Calculated properties

| Formula | System | Functional | Remark | Domain wall width w_shear (FK model) [nm] |
|---|---|---|---|---|
| parallel MoSi2N4 bilayer sliding from AbBcBbA BcCaCcB to AbBcBbA CaAbAaC stacking | ε_biaxial = +4%, registry given bottom first, anions in caps | rev-vdW-DF2 | the same calculation in r2SCAN+rVV10 missed its lab check | 6.19 |
| bilayer of MoSiGeN4 (N-Ge-N-Mo-N-Si-N from the bottom) on MoSiGeN4 (N-Si-N-Mo-N-Ge-N from the bottom) sliding from AbBcBbA BcCaCcB to AbBcBbA CaAbAaC stacking | atomic planes listed from the bottom, A/B/C for anions and a/b/c for cations | optB86b-vdW | the same calculation in r2SCAN+rVV10 missed its lab check | 6.79 |
| parallel bilayer GaSe sliding from the AbbA BccB to the AbbA CaaC configuration | layers pressed together at 4 GPa, registry given from bottom to top, anions as capital letters | LDA | the same calculation in r2SCAN+rVV10 missed its lab check | 2.25 |
| AcBbA BcCaB to AcBbA CaAbC sliding transition in a bilayer of α-In2Se3-type In2S3 with the fourfold sides facing | ε_biaxial = -2%, registry given bottom first, anions in caps | optB86b-vdW | the same calculation in r2SCAN+rVV10 missed its lab check; a layer's own planes slip at some shifts, so it may keep its form only by symmetry | 3.63 |